First-principles data

r²SCAN predicts that zinc blende GaN co-doped with 8.33% Sr and 8.33% Si on the cation sites (relaxed lattice parameters and positions (zero stress), one Ga40Sr4Si4N48 SQS, no configurational averaging) (remark: not checked against measurements) has an a of 4.553 angstrom.
r²SCAN predicts that zb-ZnO:Ca with Ca on 41.7% of cation sites (relaxed lattice parameters and positions (zero stress), one Zn28Ca20O48 SQS, no configurational averaging) (remark: not checked against measurements) has an a of 4.801 angstrom.
LDA gives 8-formula-unit perovskite BaTiO3 supercell with 4 K for Ba and 4 Ta for Ti (Cc structure, single quasi-random supercell, no applied stress, pseudo-cubic axes a, b, c from shortest to longest) (remark: not checked against measurements) a lattice constant a of 3.952 angstrom, a unit-cell edge length b of 3.968 angstrom, a cell length c of 3.968 angstrom, a V per formula unit of 62.21 Å^3, a mean metal–anion–metal bridging angle between octahedra of 175.8 ° and a max. cell-angle deviation from 90° of 0.1 °.
r²SCAN predicts that layered hexagonal AlN co-doped with 8.33 cat% Ca and 8.33 cat% Ti, held flat (on a wurtzite-phase (0001) template at -3% epitaxial strain, single quasirandom Al40Ca4Ti4N48 supercell) (remark: not checked against measurements) has an a of 3.088 angstrom and a c-axis length of 4.819 angstrom.
PBEsol predicts that layered hexagonal (held flat) AlN with Mg on 8.33% of the cation sites and Hf on 8.33% of the cation sites (clamped to the wurtzite phase's (0001) plane at -1% biaxial strain, one quasi-random Al40Mg4Hf4N48 cell) (remark: not checked against measurements) has an a of 3.148 angstrom and a c-axis length of 4.518 angstrom.
PBEsol predicts that zirconium-doped, cation-deficient Al0.75Sc0.25N, hexagonal BN-like polymorph with planarity enforced, 6.25% dopant and 2.08% compensating vacancies on cation sites (on a wurtzite-phase (0001) template at 0% epitaxial strain, single quasirandom Al32Sc12Zr3N48 supercell) (remark: not checked against measurements) has an a of 3.284 angstrom and a c-axis length of 4.479 angstrom.
LDA gives rock salt AlN with Be on 25% of the cation sites and Zr on 25% of the cation sites (stress-free, one quasi-random Al24Be12Zr12N48 cell) (remark: not checked against measurements) an a of 4.197 angstrom.
HSE06 gives Y,Mo-codoped polar orthorhombic HfO2 (Pca2₁) with 6.25% Y and 3.12% Mo on the cation sites (relaxed lattice parameters and positions (zero stress), one Hf29Y2MoO64 SQS, no configurational averaging) (remark: not checked against measurements) an a of 5.263 angstrom, a cell parameter b of 5.050 angstrom and a c-axis length of 5.076 angstrom.
r²SCAN gives cubic rocksalt (B1) GaN with magnesium and germanium substituting 16.7% and 16.7% of the cations, respectively (relaxed lattice parameters and positions (zero stress), one Ga32Mg8Ge8N48 SQS, no configurational averaging) (remark: not checked against measurements) an a of 4.227 angstrom.
PBEsol predicts that rock salt AlN with Be on 25% of the cation sites and Hf on 25% of the cation sites (stress-free, one quasi-random Al24Be12Hf12N48 cell) (remark: not checked against measurements) has an a of 4.211 angstrom.
r2SCAN+rVV10 gives cubic rocksalt (B1) Al0.75Sc0.25N with magnesium and titanium substituting 8.33% and 8.33% of the cations, respectively (relaxed lattice parameters and positions (zero stress), one Al28Sc12Ti4Mg4N48 SQS, no configurational averaging) (remark: not checked against measurements) an a of 4.207 angstrom.
r2SCAN+rVV10 gives polar orthorhombic (Pca21) HfO2 with Y on 6.25% of the cation sites and P on 6.25% of the cation sites (stress-free, one quasi-random Hf28Y2P2O64 cell) (remark: not checked against measurements) an a of 5.269 angstrom, a cell parameter b of 5.059 angstrom and a c-axis length of 5.089 angstrom.
r2SCAN+rVV10 predicts that layered hexagonal AlN co-doped with 12.5 cat% Ga and 12.5 cat% Y, held flat (relaxed lattice parameters and positions (zero stress), one Al36Ga6Y6N48 SQS, no configurational averaging) (remark: not checked against measurements) has an a of 3.386 angstrom and a c-axis length of 4.333 angstrom.
LDA predicts that layered hexagonal AlN co-doped with 12.5 cat% In and 12.5 cat% La, held flat (relaxed lattice parameters and positions (zero stress), one Al36In6La6N48 SQS, no configurational averaging) (remark: not checked against measurements) has an a of 3.430 angstrom and a c-axis length of 4.494 angstrom.
r2SCAN+rVV10 gives layered hexagonal (held flat) GaN with Ca on 12.5% of the cation sites and Ge on 12.5% of the cation sites (stress-free, one quasi-random Ga36Ca6Ge6N48 cell) (remark: not checked against measurements) an a of 3.398 angstrom and a c-axis length of 4.629 angstrom.